Simulation summary

In4Sn4SbAs3 (space group P-43m); r²SCAN+rVV10 (remark: doubtful: it includes the strain energy of another functional's geometry); E_form 0.23 eV per atom
monoclinic C10H10Cl6IN2P (space group C2/m); HSE06+D3(BJ) (remark: doubtful: it includes the strain energy of another functional's geometry); E_form -0.21 eV per atom
trigonal RbLiWO4 (space group P31c); vdW-DF-cx; E_form -2.40 eV per atom
Ge4S3Te (space group C2/m); BLYP (remark: doubtful: it includes the strain energy of another functional's geometry); E_form -0.09 eV per atom